Simulation summary

ωB97M-V//r²SCAN+rVV10 predicts that bis(ethylcyclopentadienyl)ruthenium adsorbed on a full inhibitor layer of bis(dimethylamino)dimethylsilane (bound by SiMe2(NMe2)2 + H* → SiC4H12N* + C2H7N; 1.7 per nm²), less one molecule per cell, on amorphous HfO<sub>2</sub> with 6.7×10¹⁴ OH/cm² (surface cell area 1.19 nm²) (remark: not checked against measurements; one patch of a glass that a learned potential made) has an adsorption energy for molecular (undissociated) adsorption, negative if favourable of -1.44 eV.

transition-state theory on r²SCAN+rVV10 gives the reaction Mo(cht)(CO)3 → Mo(cht)(CO)2* + CO* (and then CO leaves to the gas; Mo(cht)(CO)3 = tricarbonyl(cycloheptatriene)molybdenum) at a full inhibitor layer of pyridine (bound by pyridine → C5H4N* + ½ H2; 4.5 per nm²), less one molecule per cell, on clean TiN(100) surface (1.78 nm² slab cell, gas phase at 10 Pa) (remark: not checked against measurements; a spectator ligand has slipped on or left its metal; an unconfirmed saddle; with estimated vibrations) a log k<sub>b</sub> (base 10, backward reaction, s⁻¹) at 250 °C of 9.2 and a log10 of the probability of reaction per gas-surface collision at 250 °C of -18.5.